compound  symmetry  theory  ΔH_f [eV/atom]
In2Ag6Mg3  C2/m, monoclinic  r2SCAN meta-GGA  -0.10
BaSbO3  R-3  r2SCAN meta-GGA  -2.20
Pu3KRb2O12  R-3m, rhombohedral  r2SCAN+U  -2.31
AgIrB  Fdd2, orthorhombic  r2SCAN meta-GGA  -0.13
Al4Pt2Ti  R-3m, rhombohedral  r2SCAN meta-GGA  -0.93
AuCu4Si  Imma, orthorhombic  r2SCAN meta-GGA  0.01
HfCo2Ge  Cmcm, orthorhombic  r2SCAN meta-GGA  -0.42
C12H12N2O2S2  P21/c, monoclinic  r2SCAN+rVV10  -0.03
Zn2Pd2Ca3As4  P-3m1, trigonal  r2SCAN meta-GGA  -0.93
MgBaHF3  Cmcm, orthorhombic  r2SCAN meta-GGA  -3.12
Fe4Ni5  I4/mmm  r2SCAN meta-GGA  -0.08
Ga3KRb  I4/mmm, tetragonal  r2SCAN meta-GGA  -0.22
C11H12O5  P-1, triclinic  r2SCAN+rVV10  -0.36
RbNi2Se3  R-3m  r2SCAN meta-GGA  -0.65
Sn2PdSc2  C2/m, monoclinic  r2SCAN meta-GGA  -0.75
MgScLaGe2  I-4m2, tetragonal  r2SCAN meta-GGA  -0.79